## CeHf7O16 (space group P-1)
r2SCAN results
formation energy: -3.76 eV per atom

## La$_3$PdSi$_3$ (space group No. 44)
r2SCAN results
magnetisation: 0.044 T
spin polarisation at Fermi level: 20 %